Computed values

* Ge2Si3 (R-3m), neutral F interstitial, 30-atom cell, Si-rich: DFT-PBEsol E_form -1.78 eV
* Ti3Mo3C2P4 (P-3m1), neutral phosphorus antisite on the carbon site, 48-atom cell, chemical potentials of the pure elements: r²SCAN+D3(BJ)-ATM E_form -0.67 eV
* MgAl3 (Cmmm), neutral Al vacancy (next to 8 Al and 4 Mg), 32-atom cell, Mg-rich: DFT (LDA) (remark: doubtful: it includes the strain energy of another functional's geometry) E_form 1.03 eV
* Ge3N4 (I-43d), neutral N vacancy, 28-atom cell, N-rich: SevenNet-l3i5 (machine-learned potential) E_form 1.74 eV
* Cu (Fm-3m), neutral lattice vacancy, 27-atom cell, chemical potentials of the pure elements: SevenNet-0 (machine-learned potential) E_form 0.93 eV [experimental value: Cu (fcc, Fm-3m): vacancy formation energy 1.28 eV]
* HfSSe, neutral selenium vacancy (site 1 of 3) in a sheet, 27-atom cell, chemical potentials of the pure elements: DFT (LDA) (remark: doubtful: it includes the strain energy of another functional's geometry) E_form 2.92 eV
* ZnSnP2 (P-4m2), neutral phosphorus antisite on the zinc site, 32-atom cell, chemical potentials of the pure elements: PBEsol+D3(BJ) (remark: doubtful: it includes the strain energy of another functional's geometry) E_form 2.83 eV
* Mg6CdZnO8 (P4/mmm), neutral cadmium antisite on the magnesium site (site 1 of 3), 32-atom cell, chemical potentials of the pure elements: DFT (LDA) (remark: doubtful: it includes the strain energy of another functional's geometry) E_form 3.31 eV
* InAl4P3As2 (Cm), neutral P vacancy (next to 3 Al and 1 In), 30-atom cell, from the pure elements: DFT-r2SCAN E_form 4.21 eV
* ordered Ti0.5Zr0.5N (P4/mmm), neutral titanium vacancy, 32-atom cell, chemical potentials of the pure elements: PET-OMAD-S (machine-learned potential) E_form 3.07 eV
* Mg3Zn5S4Se4 (Pm), neutral interstitial oxygen, 32-atom cell, chemical potentials of the pure elements: revTPSS (remark: doubtful: it includes the strain energy of another functional's geometry) E_form -0.64 eV
* pyrochlore Cd2Sb2O7, neutral antimony vacancy, 44-atom cell, chemical potentials of the pure elements: MACE-MPA-0+D3(BJ) (machine-learned potential) E_form 12.08 eV
* In2GaSb3 (P3m1), neutral Sb vacancy (next to 4 In), 24-atom cell, from the pure elements: PET-OMat-S (machine-learned potential) E_form 1.93 eV
* YAl2N3 (P-3m1), neutral yttrium antisite on the aluminum site, 24-atom cell, chemical potentials of the pure elements: DFT-PBE E_form 0.21 eV
* ordered Na0.5Li0.5Ag3 (C2/m), neutral silver antisite on the sodium site, 32-atom cell, chemical potentials of the pure elements: DFT-PBEsol (remark: doubtful: it includes the strain energy of another functional's geometry) E_form -0.04 eV
* Y2ScAlN4 (P2/m), neutral Y vacancy (site 1 of 2), 32-atom cell, from the pure elements: DFT-PBEsol E_form 8.03 eV
* Al2CO (P-6m2), neutral C vacancy, 32-atom cell, from the pure elements: DFT (LDA) (remark: doubtful: it includes the strain energy of another functional's geometry) E_form 4.28 eV
* ordered WS0.25Se1.75 (P3m1), neutral sulfur self-interstitial, 36-atom cell, chemical potentials of the pure elements: SevenNet-0 (machine-learned potential) (remark: doubtful: it includes the strain energy of another functional's geometry) E_form 2.01 eV
* Al6P5As (Pmm2), neutral interstitial hydrogen, 24-atom cell, chemical potentials of the pure elements: DFT-PBE E_form 1.89 eV
* Cd3SeTe2 (C2), neutral selenium vacancy, 24-atom cell, chemical potentials of the pure elements: DFT-PBE (remark: doubtful: it includes the strain energy of another functional's geometry) E_form 1.63 eV
* GeS (R3m), neutral germanium vacancy, 32-atom simulation cell, Ge-rich chemical potentials: DFT-r2SCAN (remark: doubtful: it includes the strain energy of another functional's geometry) E_form -0.09 eV
* Mo3ReS7Te (P3m1), neutral Re-on-Mo antisite (site 1 of 3), 36-atom cell, from the pure elements: r²SCAN+rVV10 E_form 1.94 eV
* ReNCl4 (I4), neutral chlorine vacancy, 24-atom cell, chemical potentials of the pure elements: DFT-PBE (remark: doubtful: it includes the strain energy of another functional's geometry) E_form 1.25 eV
* Cd5ZnS3Se3 (P3m1), neutral Li interstitial, 48-atom cell, from the pure elements: PET-OMAD-S (machine-learned potential) E_form -1.07 eV